{"formula": "amorphous phase of Al2O3", "case": "reaction Al-O + CH3OH → Al-OCH3 + H-O of one molecule with one Al-O bond, at the bond with the most stable TS found", "xc": "PBE0-D3(BJ) on r²SCAN+rVV10 geometries", "remark": "barely checked against measurements; a learned potential made the glass; probably about 0.2 eV too low, to judge by coupled cluster on molecules; the search is unsure in glasses with a metal; the molecule may have easier ways to react; the attacked bond doesn't fully break; a higher saddle may lie on the way", "activation energy Ea from the lowest-energy pre-reaction state at the bond [eV]": 0.06}
{"formula": "(100) surface of HfF4", "case": "reaction Hf* + 4 F* + H(Me2amd)(g) → Hf vacancy + HfF3(Me2amd)(g) + HF(g) (Me2amd = N,N'-dimethylacetamidinate) at a top Hf atom (originally bonded to 6 F), surface unit cell of 1.52 nm²", "xc": "r²SCAN+rVV10", "remark": "this method missed its lab check on which materials etch", "ΔE_overall per atom removed [eV]": 3.84}
{"formula": "CFClBr⁺ + F + 2e⁻ channel in electron ionization of gaseous CF2ClBr", "xc": "CCSD(T)//ωB97X-D3(BJ)", "Eth (thermochemical, 0 K) [eV]": 12.96}
{"formula": "gas-phase dissociation SiH2(OMe)2 → SiH2(OMe) + OCH3", "xc": "CCSD(T)//ωB97X-D3(BJ)", "remark": "not checked against measurements", "bond dissociation energy D_0 [eV]": 5.11}
{"formula": "initially bare Al(111), after adsorbing 3.6 F per nm²", "case": "reaction F(g) → F(surface), 0.83 nm² cell", "xc": "rev-vdW-DF2//r²SCAN+rVV10", "remark": "r2SCAN+rVV10 missed its lab check; a rebuilt layer, which a real surface needn't reach", "cumulative average reaction energy up to this coverage, starting from zero [eV]": -5.41}
{"formula": "zinc-blende gallium arsenide", "case": "substitutional nitrogen impurity at the arsenic site paired with a gallium vacancy, charge state -3", "xc": "r²SCAN", "remark": "such values missed their lab check, which had only other elements; one k-point can split like atoms by about 0.3 eV", "ΔEB(Ga 2p) relative to the perfect crystal (initial state, mean of 3 atoms 2.6 Å from the defect centre) [eV]": -0.72, "ΔEB(Ga 2p) relative to the perfect crystal (initial state, mean of 6 atoms 4.2 Å from the defect centre) [eV]": -0.82}
{"formula": "molecularly adsorbed 1,3-cyclopentadiene on Mo(321)", "xc": "RPBE//rev-vdW-DF2", "remark": "the same calculation in rev-vdW-DF2 missed its lab check", "binding energy to the surface (negative if bound) [eV]": -1.41, "reaction energy of formation from gaseous CH4 and gaseous H2 [eV]": 5.09}
{"formula": "low-density a-InGaZnO4 (ρ = 5.53 g/cm³)", "case": "O atom (bonded to 1 In, 1 Ga and 1 Zn; to 2 In and 1 Zn without the defect; 1.89 Å from the defect) at an O vacancy (charge +2; the missing O was bonded to 2 In, 1 Ga and 1 Zn; nearest metals Ga at 2.0 Å, Zn at 2.0 Å, In at 2.2 Å, In at 2.7 Å and In at 2.8 Å)", "xc": "r²SCAN", "remark": "such values missed their lab check; a learned potential made the glass", "¹⁷O C_Q [MHz]": 5.40, "electric-field-gradient (EFG) asymmetry η": 0.31}
{"formula": "reaction chain-C6* → CCCC* + C2* on Al-terminated θ-CuAl2(001)", "case": "chain-C6: a chain of bare carbon atoms", "xc": "rev-vdW-DF2", "remark": "not checked against measurements", "ΔE_rxn (species adsorbed separately) [eV]": 0.26}
{"formula": "dmbd adsorbed on Ru(10-15)", "case": "dmbd: 2,3-dimethylbutadiene", "xc": "detailed balance with unit sticking on optB88-vdW//rev-vdW-DF2", "remark": "the same calculation in rev-vdW-DF2 missed its lab check on binding energies", "lg(k_des/s⁻¹) at T = 200 °C": -14.8, "lg(k_des/s⁻¹) at T = 300 °C": -9.1, "lg(k_des/s⁻¹) at T = 400 °C": -5.1}
{"formula": "the reaction Ta(CH3)3Cl2* → Ta(CH3)3Cl* + Cl* on Si-terminated TaSi2(10-12)", "xc": "rev-vdW-DF2", "remark": "this method puts whole depositions too far uphill", "ΔE_rxn (species adsorbed separately) [eV]": -0.13}
{"formula": "aqueous MoO2(OH)-OMoO2OH", "case": "before any attack on the bond shown by the dash", "xc": "ωB97M-V/SMD//B3LYP-D4", "Wiberg bond index (WBI) for the Mo-O bond to the departing group": 0.76, "IAO charge on the central Mo atom [e]": 1.97, "net atomic charge of the leaving O from IAO population analysis [e]": -0.80, "E_HOMO [eV]": -11.493, "LUMO level (possibly a diffuse orbital) [eV]": -0.696}
{"formula": "RuAl", "sg": "Pm-3m", "case": "off-center O on Al's site", "xc": "PBEsol + defect scattering theory", "remark": "not checked against measurements; it's magnetic in only some functionals", "specific residual resistivity (dilute limit) [μΩ cm per at.%]": 6.99}
{"formula": "interstitial N at the coincidence interface of C54 TiSi2(001) with Si-terminated 3C-SiC(111)", "case": "one solute atom per 0.59 nm², matched at 3:7 surface cells, rotated by 10.7°, SiC strained by 1.6% and 1%, with a the shortest axis and c the longest", "xc": "r²SCAN", "remark": "this method missed its lab check; an idealized interface, with no sites tried inside the SiC; includes a transfer of charge that parted faces wouldn't have", "solute-induced change in the work of separation per solute atom in the Rice-Wang model, solute on the SiC side after fracture (negative = embrittling) [eV]": 0.96, "shift in the work of separation per unit interface area due to segregation, for cleavage leaving the solute on SiC [J/m2]": 0.26}
{"formula": "the reaction Mo(N(CH3)2)3* → Mo(N(CH3)2)2* + N(CH3)2* on Si-terminated hexagonal MoSi2(10-11)", "xc": "RPBE//rev-vdW-DF2", "remark": "this method puts whole depositions too far uphill", "ΔE_rxn (species adsorbed separately) [eV]": -1.15}
{"formula": "CoSi (cobalt monosilicide)", "sg": "#198", "case": "self-supporting film (orientation (111), thickness 0.51 nm), 8 atomic planes, asymmetric terminations, upper face ending in Co and truncated 0.71 Å above the next Si plane, 300 K, conduction in the [10-1] direction, site-projected within atomic spheres", "xc": "r²SCAN", "remark": "a lower magnetic state may have been missed; magnetic here, unlike the bulk, perhaps spuriously; functionals differ widely on its moments", "G_layer/G_total (ballistic, layer 7 from the top, Co) [%]": 33.0, "G_layer/G_total (ballistic, layer 8 from the top, Si) [%]": 3.6}
{"formula": "SiMe4 adsorbed on bare Cu2O(111)", "case": "molecularly adsorbed at 0.81 per nm²", "xc": "r²SCAN+rVV10", "remark": "not checked against measurements", "ΔE_ads (negative means binding) [eV]": -0.81}
{"formula": "amorphous InGaZnO_x (In/Ga/Zn molar ratio 1/1/2)", "case": "Zn atom (neighbours O at 1.88, 1.93 and 2.16 Å; H at 1.67 Å; nearest metal In at 3.00 Å; 1.67 Å from the defect) at interstitial H (charge -1; as H on metal; nearest metals Zn at 1.7 Å, Zn at 1.9 Å, In at 2.2 Å, Zn at 2.7 Å and Ga at 3.5 Å)", "xc": "HSE06 on r²SCAN geometries", "remark": "such values missed their lab check; a learned potential made the glass; usually not the lowest form at this charge", "⁶⁷Zn quadrupole coupling constant (C_Q) [MHz]": 31.5, "electric-field-gradient (EFG) asymmetry η": 0.41}
{"formula": "gas-phase reaction of RhH(CO)3 with HCl giving the oxidative-addition product RhH2Cl(CO)3", "xc": "transition-state theory with Eckart tunneling on ωB97M-V//ωB97X-D3(BJ)", "remark": "this method missed its lab check on rates; may be far slower at low pressure", "common logarithm of the limiting high-pressure reaction probability per collision at 100 °C": -10.5, "common logarithm of the limiting high-pressure reaction probability per collision at 200 °C": -9.1, "common logarithm of the limiting high-pressure reaction probability per collision at 300 °C": -8.2, "common logarithm of the limiting high-pressure reaction probability per collision at 400 °C": -7.5}
{"formula": "SiF2* on Si-terminated t-WSi2(112)", "xc": "r²SCAN+rVV10//rev-vdW-DF2", "remark": "the same calculation in rev-vdW-DF2 missed its lab check", "binding energy to the surface (negative if bound) [eV]": -2.33, "ΔEf (vs. HF(g), SiH4(g), H2(g)) [eV]": -3.19}
{"formula": "dication [Ru(C3H3O4)(H2O)4]²⁺ in water", "case": "octahedral, doublet, ligand bound by 2 carboxyl O, protonated at carboxyl O; ligand, in any protonation state: malonate", "xc": "B3LYP-D4/C-PCM with no outer waters", "d_min(Ru–O_carboxyl) [angstrom]": 1.968, "length of the longest ruthenium–carboxyl oxygen bond [angstrom]": 2.054, "shortest Ru–O(water) distance [angstrom]": 2.037, "longest Ru–water bond distance [angstrom]": 2.097}
{"formula": "bare TiN(100)", "case": "reaction GaMe3 → C3H8Ga* + H* (by C-H scission, on the surface's metal atoms; GaMe3 = trimethylgallium), 1.16 nm² cell", "xc": "r²SCAN+rVV10", "remark": "not checked against measurements", "reaction energy before product desorption, relative to the separated reactants [eV]": -0.57}
{"formula": "N on O's site in amorphous In-Ga-Zn oxide (In:Ga:Zn = 1:2:1)", "case": "at an O site originally bonded to Ga at 1.85 Å, Zn at 1.94 Å, In at 2.27 Å", "xc": "DD-PBE0", "remark": "a learned potential made the glass; not checked against measurements, and a related check on crystals missed; one site in one model", "E_CBM - E(1+/1-) [eV]": 1.53, "E(1+/1-) - E_VBM [eV]": 2.28}
{"formula": "single Ti atom on Se-deficient freestanding monolayer 1H-MoSe2, one Se atom removed from the top surface", "case": "at the first-order saddle point of the penetration path", "xc": "r²SCAN+rVV10", "sheet distortion energy (E_dist) [eV]": 4.60}
{"formula": "the aqueous half-reaction [MoOF3(HF)(H2O)] + H⁺ + e⁻ ⇌ [MoF4(H2O)2]", "xc": "r²SCAN-D4/SMD//B3LYP-D4 with no outer waters", "remark": "the same calculation in ωB97M-V/SMD missed its lab check; the method's mean absolute error on like measurements is 0.26 V; a structure keeps a stray imaginary mode", "E° vs SHE [V]": 0.02}
{"formula": "an O vacancy with 2 La in place of Hf and Zr beside it near the interface of orthorhombic Hf0.5Zr0.5O2(100) on amorphous SiO2", "case": "0.3 Å into the orthorhombic Hf0.5Zr0.5O2 from interface 1", "xc": "HSE06", "remark": "one site in one model; this method missed its lab check", "A_iso(29Si) of the atom with the highest spin population, q = -1 [MHz]": -1432.8}
{"formula": "a 5-layer stack of WS2 in AbA BcB CaC AbA BaB stacking", "case": "sites lettered from the bottom, anions in capitals", "xc": "HSE06 on r²SCAN+rVV10 geometries", "remark": "not checked against measurements", "average electrostatic potential at the atoms of layer 2 relative to those of layer 1 (layers numbered from the bottom) [mV]": -41.9, "average electrostatic potential at the atoms of layer 3 relative to those of layer 2 (layers numbered from the bottom) [mV]": -49.5, "average electrostatic potential at the atoms of layer 4 relative to those of layer 3 (layers numbered from the bottom) [mV]": -50.1, "average electrostatic potential at the atoms of layer 5 relative to those of layer 4 (layers numbered from the bottom) [mV]": -6.8}
{"formula": "Mn substituting for Ir at the Σ3 (111)[1-10] symmetric tilt grain boundary in CsCl-type IrAl", "case": "one solute atom per 0.62 nm²", "xc": "RPBE", "remark": "not checked against measurements; a lower, rearranged form isn't counted; the fracture surfaces are metastable", "free-surface minus interface segregation energy per solute atom (Rice-Wang, negative = embrittling), with the most stable site on either fracture surface [eV]": -1.06}
{"formula": "cubic indium oxide", "case": "substitutional arsenic impurity at the oxygen site, 1E20 defects/cm3 of charge +1, As relaxes away from the ideal site, phonon scattering by carriers not included", "xc": "PBEsol (partly with r²SCAN force constants) + T-matrix and Boltzmann transport", "remark": "the same calculation in r2SCAN missed its lab check on dopants that give free carriers; the defect's scattering is probably a little low", "κph at T = 200 K [W/m-K]": 13.3, "κph at T = 400 K [W/m-K]": 7.09, "κph at T = 600 K [W/m-K]": 5.09}
{"formula": "gas-phase dissociation MgEt(OH) → MgEt + OH", "xc": "CCSD(T)//ωB97X-D3(BJ)", "remark": "not checked against measurements", "bond dissociation energy D_0 [eV]": 4.81}
{"formula": "wz-Al0.75Sc0.25N with O impurities on 6.25% of anion lattice sites, compensated by vacancies on 2.08% of cation lattice sites", "case": "(0001) thin film under -3% biaxial strain, one quasirandom Al35Sc12N45O3 supercell, monodomain state", "xc": "r²SCAN+rVV10", "remark": "not checked against measurements", "elastic tensor component C11 [GPa]": 348, "elastic tensor component C12 [GPa]": 174, "elastic tensor component C13 [GPa]": 128, "elastic tensor component C33 [GPa]": 326, "elastic tensor component C44 [GPa]": 80}
{"formula": "wurtzite GaN", "sg": "P63mc", "case": "interstitial Ti, charge +2, spin 1, about C3v symmetry, nucleus: Ga with 4 N at 1.90 to 2.03 Å and 1 Ti at 2.65 Å, 2.65 Å from the atom with the most spin, mean of 3 alike", "xc": "r²SCAN on HSE06 geometries", "remark": "the isotropic part lacks core polarization; in a test radical the isotropic part was over 25% off the all-electron value", "gallium-69 contact hyperfine constant [MHz]": -20.5, "anisotropic part (A∥ − a_iso)/2 of the ⁶⁹Ga hyperfine interaction [MHz]": -1.04}